Simulation summary

Q: What does DFT-HSE06 give for Pd2Tl3 (P-3m1) (-1.6% biaxial strain in the (10-10) plane)?
A: The computed bandgap energy is 0.0 eV.

Task: estimate the DFT-r2SCAN result for GaAlP2 (R3m, No. 160) (remark: without LO-TO splitting).
Answer: highest Γ-point phonon frequency 457 1/cm